Zr2N2O (I4/mmm), at a pressure of 4.5 GPa | DFT-PBEsol | relative volume variation: -2.729 %
RuCo2NiSi8 (Cm), sheared by +4.5% between the [001] and [010] axes | DFT-PBEsol (remark: doubtful) | energy difference ΔE with respect to the unstrained lattice: 5.150 meV atom⁻¹
Sc3AlN4 (I4/mmm) | DFT-HSE06 | calculated energy band gap: 1.39 eV
In4AlAs5 (I-4m2), -0.8% uniaxial strain along [100] | DFT-PBEsol | unit cell dimension c: 30.09 Å | density: 5.304 g/cm^3 | avg. NN distance r_NN: 2.582 Å | minimum first-shell distance around As: 2.489 Å | distance from As to its farthest first-shell neighbor: 2.632 Å | average strain perpendicular to the loading direction: 0.227 %
CaCdSn (P-62m) | DFT-PBEsol | formation energy per atom: -0.55 eV per atom
NiAs-type MnSe (P63/mmc), (0001) biaxial strain, ε_∥ = +2%, ε_⊥ = 0 | PET-OMat-S (machine-learned potential) | energy difference ΔE with respect to the unstrained lattice: 4.524 meV atom⁻¹ | average in-plane normal stress (+ tensile, − compressive): 1.810 GPa
Sr2Ca2As2O (Imm2) | SevenNet-0 (machine-learned potential) | average volume per atom: 25.6 A^3/atom
TiCoNiSi6 (P3m1), -2% [1-100] uniaxial strain | DFT-PBEsol (remark: doubtful: the average over energy may be far from the value at the Fermi level itself, and can even change the other way) | density of states N(E) averaged over approximately E_F ± 0.2 eV: 0.249 states/eV per atom
YBi (Fm-3m), constrained to the YSb lattice | optB86b-vdW | compression modulus: 73 GPa
CoZrNi2Si4 (Pm) | PW91 | density of states N(E) averaged over approximately E_F ± 0.2 eV: 0.486 states/eV per atom
HfZrS4 (P-4m2) | SevenNet-0 (machine-learned potential) | formation energy per atom: -1.39 eV per atom
BaSrHfTiO6 (Pmmm), +2% biaxial strain in the (100) plane | DFT-PBEsol | distance from Ba to its farthest first-shell neighbor: 2.902 Å | out-of-plane strain normal to (100): -1.007 %
marcasite-type RuAs2 (Pnnm), +0.8% biaxial strain in the (001) plane | MS2 | calculated direct band gap: 1.008 eV
Cd2SSe (P-6m2), (0001) biaxial strain, ε = +1.2% | SevenNet-0 (machine-learned potential) | lowest optical-branch frequency at the BZ center (negative for an imaginary mode): 45.07 cm^-1
NaSnS2 (Fd-3m) | SevenNet-l3i5 (machine-learned potential) | average volume per atom: 22.6 A^3/atom
PbSi3 (P-4m2) | DFT-PBE | calculated energy band gap: 0.00 eV
Mo2Ru2CN3 (P3m1) | DFT-PBEsol (remark: doubtful: it includes the strain energy of another functional's geometry) | formation energy per atom: 0.13 eV per atom
YAlO3 (Pm-3m), constrained to the LaAlO3 lattice | DFT-PBEsol | calculated energy band gap: 2.69 eV
Ga2AlAs3 (Imm2), (001) biaxial strain, ε = +4.5% | DFT (LDA) (remark: doubtful: the gap is so narrow that the bands may be crossed or inverted) | calculated energy band gap: 0.07 eV
HfSi3C4 (P-4m2), constrained to the TiSi3C4 lattice | DFT-PBEsol | avg. NN distance r_NN: 1.897 Å | average of the 4 shortest interatomic distances from the Hf site: 2.085 Å
KNa2AsO4 (I-42m) | SevenNet-l3i5 (machine-learned potential) | compression modulus: 40 GPa
alpha-CsCl, at a pressure of 2 GPa | HSE06@PBE | calculated direct band gap: 6.507 eV; vs lab value: CsCl (CsCl type, Pm-3m) at ambient pressure: band gap = 8.3 eV (mostly low-temperature values)
α-MnS | DFT-PBE (remark: not the ground state; doubtful) | polarization-averaged intraband plasma energy: 5.172 eV
WMo3Se8 (P-6m2), +3% shear strain between [0001] and [11-20] | PBE0 | calculated energy band gap: 1.85 eV